First-principles data

At the SevenNet-l3i5 (machine-learned potential) level, tetragonal CuNb3Ru4 (I4/mmm, no. 139) (-2.4% biaxial strain in the (001) plane) shows a cell volume per atom of 15.3 Å3/atom.